First-principles data

Crystal  Space group  Functional  Result
1T-tantalum diselenide  P-3m1  r²SCAN+rVV10  hyperbolic window width 0.39 eV; average interband ε₂ between 800 and 2500 nm 14
Rb5SbO4F2  Amm2  DFT-HSE06  theoretical band gap 4.6 eV
BaZnBe2F8  C2/m  DFT-r2SCAN  E_above_hull 36 meV/atom; cohesion energy 4.97 eV/atom; calculated density 3.83 g/cm^3
CaBi2F12  P-1  r²SCAN+rVV10  mean net atomic charge of Ca from Bader analysis 1.72 e; mean net atomic charge of Bi from Bader analysis 3.02 e; mean net atomic charge of F from Bader analysis -0.65 e